Computed values

Within r2SCAN+rVV10, In₃Sc₉N₂ (space group P3̄m1) is found to have a bulk modulus B of 93 GPa.
Within r2SCAN, a neutral S vacancy defect in ZrPbS₃ (space group Pnma) is found to have a total magnetic moment difference (cell with one vacancy minus perfect cell) of 0.00 μ_B.
Within r2SCAN+rVV10, ZrMgCl₆ (space group P3̄1c) is found to have an atomic volume of 25.4 Å^3/atom.
chalcopyrite CuBSe2 (space group I-42d) was studied in PBEsol, where its net magnetic moment μ equals 0.00 μB per atom.
cubic Laves phase Pd₂Sr was studied in r2SCAN, where its shear modulus μ equals 35 GPa and its Young's modulus (Y) equals 93 GPa.
Within r2SCAN, Mo₂Mg₃O₉ (space group P2₁/m) is found to have an atomic volume of 14.8 Å^3/atom.
Within HSE06, Pb₃GeO₅ (space group P2₁) is found to have a calculated smallest valence-to-conduction band separation at the same k-point of 3.40 eV and a calculated E_gap with SO coupling of 3.14 eV.
Experiment gives Ti2O3 (R-3c) a formation enthalpy of -1518 kJ/mol (α, 298 K). tistarite (titanium(III) oxide) was studied in r2SCAN+rVV10, where its formation energy equals -3.22 eV atom⁻¹.
Within a hydrogen-like model (on r2SCAN+rVV10's band mass), interstitial Zn in GaCdSbTe (space group R3m) (remark: a hydrogen-like estimate) is found to have a donor level below the CBM (HSE06) of 0.00 eV and a deepest defect level from the nearest band edge (HSE06) of 0.02 eV.
the MgSiAsP(010) surface (space group Cc) was studied in r2SCAN, where its γ_surf equals 0.81 J/m^2.
Within HSE06, CuSrTeF (space group P4/nmm) is found to have a calculated smallest valence-to-conduction band separation at the same k-point of 2.52 eV.
Within r2SCAN, CrCaSi₂O₆ (space group C2/c) is found to have an atomic volume of 11.5 Å^3/atom.